crystal  symmetry  case  functional  remark  surface formation energy [J/m²]  lab value
tetragonal Ag1 Pd1 Y2  P4/mmm  (110) surface, 5.0 Å film  r²SCAN+rVV10  -  1.18  -
monoclinic Ni1 S4 Zr2  Cm  (010) surface, 3.6 Å film  HSE06  -  0.63  -
Ca2Ir2In  P4/mbm  (100) surface, 13.7 Å film  r2SCAN  -  1.13  -
tetragonal Ba4 Cu1 Zn1  P4/mmm  (101) surface, 11.5 Å film  mBEEF  doubtful: it includes the strain energy of another functional's geometry  0.42  -
cubic indium metal (In)  P4132  (001) surface, 6.0 Å film  r²SCAN+rVV10  -  0.49  In (phase not stated): mean surface energy = 0.674 J/m² (high temperature, printed temperature unit doubtful)
cubic Al1 Ir1 Pd1 Zr1  F-43m  (110) surface, 9.0 Å film  HSE06  doubtful: it includes the strain energy of another functional's geometry  1.58  -
Ti4CoBi2  I4/mcm  (101) surface, 6.5 Å film  PET-OMat-S (machine-learned potential)  -  1.42  -
orthorhombic As2 Ca2 Cd1  Cmc21  (010) surface, 16.2 Å film  LDA  doubtful: it includes the strain energy of another functional's geometry  0.85  -
rhombohedral Fe2 La1 Si1  R3m  (11-20) surface, 3.9 Å film  PET-OMat-S (machine-learned potential)  -  1.52  -
monoclinic Mo1 V6  C2/m  (100) surface, 13.3 Å film  r²SCAN+SOC  -  3.05  -
hexagonal B4 Ca1 Nb1  P6/mmm  (11-20) surface, 6.2 Å film  r2SCAN  -  2.60  -
Ga2Al2AsSb3  Cm  (010) surface, 6.4 Å film  r2SCAN  -  0.66  -